Computed values

r²SCAN predicts that sodium (space group Im-3m, No. 229) (ε_biax = -2.25% in the (111) plane, all other strains zero) has a phonon-limited resistivity at 300 K of 2.7 μΩ cm. As measured, unstrained Na (Im-3m) has a resistivity of 4.2 μΩ cm (DC). BEEF-vdW gives InAuAs₂ (space group P2/m, No. 10) a density of states within about 0.2 eV of the Fermi level of 0.412 states/eV per atom. MGGAC predicts that YRh₂Sn (space group I4/mmm, No. 139) ([110]–[001] shear strain: +4.5%) has a density of states within about 0.2 eV of the Fermi level of 0.372 states/eV per atom and a mean Fermi velocity of 5.659 10⁵ m/s. PBEsol+DMFT predicts that Hf2Ti2C (space group P-3m1) has a largest lasting moment of a d shell in the paramagnet of 0.165 μB, a largest instantaneous moment of a d shell of 1.690 μB and a mass enhancement of the quasiparticles of 1.175. r²SCAN predicts that CoNi₃Cu₂Sn₂ (space group Fmmm, No. 69) (at 6 GPa) has a volume of 12.5 Å³/atom. vdW-DF-cx predicts that LuAu₄ (space group I4/mmm, No. 139) has a volume of 19.6 Å³/atom. GGA-PBEsol gives KBC (space group P6₃/mmc, No. 194) a volume of 11.3 Å³/atom. HSE gives In₂CoNiSb₂ (space group R3m, No. 160) (+1% isotropic strain within the (10-10) plane) a density of states within about 0.2 eV of the Fermi level of 0.228 states/eV per atom, an energy relative to the unstrained cell of 1.753 meV/atom and a mean in-plane stress, positive in tension of 1.379 GPa. rVV10 predicts that Zr3S3Se2Te (space group Cm) (+1.5% biaxial strain in the (001) plane, other dimensions held) (remark: without LO-TO splitting) has a highest zone-center phonon frequency of 294 cm-1. PET-OMat-S+D3(BJ) (machine-learned potential) gives Na₂LiAg₃C₆ (space group R32, No. 155) a bulk modulus of 30 GPa. GGA-PBEsol gives magnesium chromate (space group P2₁/c, No. 14) a lowest optical phonon at the zone centre (negative if imaginary) of 10.02 cm⁻¹. r2SCAN+rVV10 gives Lu₂WO₆ (space group I-42m, No. 121) (remark: doubtful) a hole mass (harmonic mean over directions) of 2.064 m_e. optB88-vdW predicts that titanium diselenide (space group P6₃mc, No. 186) (-0.8% isotropic strain within the (0001) plane) has a density of states within about 0.2 eV of the Fermi level of 0.324 states/eV per atom, an energy relative to the unstrained cell of 1.366 meV/atom and a mean in-plane stress, positive in tension of -1.039 GPa. HISS gives PbBrI (space group R-3m, No. 166) (at 2 GPa) a calculated smallest direct gap of 2.881 eV. PBEsol+SOC gives MoPt₂Ni (space group P4/mmm, No. 123) a net magnetic moment of 0.33 μB/atom. HSE gives MoAg₂Cu (space group I4/mmm, No. 139) a volume of 15.5 Å³/atom. GGA-PBEsol predicts that TiCu₃In₄ (space group P4/mmm, No. 123) (remark: without LO-TO splitting) has a highest zone-center phonon frequency of 230 cm-1. LDA (VWN) predicts that RbAu₃Si (space group R3m, No. 160) (ε_biax = +1.5% in the (11-20) plane, all other strains zero) (remark: doubtful: the gap is so narrow that the bands may be crossed or inverted) has a calculated band gap of 0.02 eV. r2SCAN+rVV10 gives PtTeSe₄ (space group C2/m, No. 12) a lowest optical phonon at the zone centre (negative if imaginary) of 71.93 cm⁻¹. HSE predicts that BaMgPH (space group P6₃mc, No. 186) (-3% isotropic strain within the (0001) plane) has a calculated smallest direct gap of 2.256 eV, an energy relative to the unstrained cell of 14.23 meV/atom and a mean in-plane stress, positive in tension of -3.438 GPa. revTPSS predicts that Co₂NiAl (space group P4/mmm, No. 123) (at 3 GPa) has a net magnetic moment of 0.73 μB/atom. HSE06+D3 predicts that ZrTiSnSe6 (space group P3m1) (+1.5% uniaxial strain along [0001]) has a volume of 25.3 Å³/atom. HSE gives NiPtAg2O4 (space group P2/m) (remark: without LO-TO splitting) a highest zone-center phonon frequency of 733 cm-1. MACE-MPA-0+D3(BJ) (machine-learned potential) gives YSeI (space group Pmmn, No. 59) (-2% isotropic strain within the (001) plane) an energy relative to the unstrained cell of 6.290 meV/atom and a mean in-plane stress, positive in tension of -1.474 GPa.